{"formula": "HBr adsorbed on clean Si(100)-p(2×2) with tilted dimers, 5.1 molecules nm⁻²", "case": "removal of one surface atom as SiBr2(g), lateral cell area of 1.18 nm²", "xc": "RPBE//r2SCAN+rVV10", "remark": "not checked against measurements; a rebuilt layer, which a real surface needn't reach; an upper bound", "lowest removal energy found among the sites, with any ligands supplied by the surface [eV]": 1.98}
{"formula": "Li2PdIn", "sg": "F-43m", "case": "r2SCAN structure", "xc": "HSE06 + Boltzmann transport with a constant relaxation time", "remark": "the same calculation in r2SCAN missed its lab check on Hall coefficients for a constant mean free path; the mean Hall coefficient's sign depends on the scattering that is assumed", "ordinary Hall coefficient R0 in the weak-field limit at 295 K (negative for electron-like carriers) [×10⁻¹⁰ m³/C]": 0.564}
{"formula": "an extra Cs atom in amorphous Si3N4", "case": "charge +1, Fermi level at mid-gap, mean over cells' lowest sites", "xc": "r2SCAN+rVV10 on r2SCAN geometries", "remark": "not checked against measurements; a learned potential made the glass; the guest binds to a flaw of the glass in some cells; the glass settled further in some cells", "E_sol vs. bulk Cs [eV]": 0.77, "solution energy relative to a free Cs atom [eV]": 0.01}
{"formula": "fragmentation of surface-bound MoN(CO) into surface-bound MoN and CO on the (001) face of beta-Mo2N terminated by molybdenum and nitrogen", "xc": "r2SCAN+rVV10//rev-vdW-DF2", "remark": "this method puts whole depositions too far uphill", "reaction energy with each species adsorbed separately [eV]": 0.08}
{"formula": "the gas-phase dissociative ionization e⁻ + GeH2Me → GeHMe + H⁺ + 2 e⁻", "xc": "B2GP-PLYP-D3(BJ)//ωB97X-D3(BJ)", "remark": "not checked against measurements", "0 K thermochemical threshold energy [eV]": 15.92}
{"formula": "rock-salt GaN with 6.25% Zr substitution and 2.08% compensating cation vacancies (both per cation site)", "case": "no applied stress, one SQS realization with cell contents Ga44Zr3N48", "xc": "PBEsol", "remark": "the same calculation in r2SCAN+rVV10 missed its lab check", "energy above the wurtzite phase [meV per formula unit]": 684.6}
{"formula": "indium vacancy with 2 incorporated hydrogen atoms near the interface of amorphous Al2O3 on amorphous In3GaZn2O8", "case": "2.3 angstroms inside the In3GaZn2O8 (amorphous) from interface 1", "xc": "TASK", "remark": "one site in one model; shallow levels aren't counted", "thermodynamically stable charge state with EF at the valence band maximum of amorphous In3GaZn2O8 [e]": 1, "stable charge q with the Fermi energy at the amorphous In3GaZn2O8 conduction-band edge [e]": -1}
{"formula": "the gas-phase dissociative electron attachment e⁻ + SH(OEt) → SH + OEt⁻", "xc": "r2SCAN-D4//ωB97X-D3(BJ)", "remark": "not checked against measurements", "0 K thermochemical threshold energy [eV]": 0.80}